With r2SCAN meta-GGA, we obtain for PbAlIO6 (P312) a C11 of 240 GPa, a C12 of 99.9 GPa, a C13 of 62.2 GPa, a C33 of 133 GPa, a C44 of 43.9 GPa and a C15 of -18.2 GPa.

Calculations on CrRh2Ir5 (I4/mmm) with r2SCAN meta-GGA yield a C11 of 525 GPa, a C12 of 226 GPa, a C13 of 210 GPa, a C33 of 520 GPa, a C44 of 241 GPa and a C66 of 248 GPa.

With r2SCAN meta-GGA, we obtain for ZrRhAl (P-62m) a C11 of 230 GPa, a C12 of 112 GPa, a C13 of 144 GPa, a C33 of 180 GPa and a C44 of 76.3 GPa.

Calculations on Sr2ScPt4Al3 (P-4m2) with r2SCAN meta-GGA yield a C11 of 133 GPa, a C12 of 64.0 GPa, a C13 of 86.3 GPa, a C33 of 140 GPa, a C44 of 34.1 GPa and a C66 of 15.0 GPa.

With r2SCAN meta-GGA, we obtain for Sr2Cu2Zn3 (C2/m) a C44 of 43.8 GPa, a C55 of 21.7 GPa, a C66 of 18.1 GPa, a C15 of -9.5 GPa, a C25 of 5.3 GPa and a C35 of 9.0 GPa.

Calculations on rock-salt GdN with r2SCAN meta-GGA yield a C11 of 312 GPa, a C12 of 82.7 GPa and a C44 of 113 GPa.

Calculations on Y2AuSe (Cmcm) with r2SCAN meta-GGA yield a C44 of 43.9 GPa, a C55 of 68.5 GPa and a C66 of 25.5 GPa.

With r2SCAN meta-GGA, we obtain for Cu3Zn2Al2 (R-3m) a C11 of 202 GPa, a C12 of 96.3 GPa, a C13 of 62.3 GPa, a C33 of 223 GPa, a C44 of 47.0 GPa and a C14 of -31.4 GPa.